DFT results

LDA (VWN) gives Pt6ZnGa (Cmmm) (remark: doubtful: it includes the strain energy of another functional's geometry) an energy relative to the composition-weighted average of Pt3Zn and Pt3Ga in their I4/mmm forms of -1.864 meV per atom.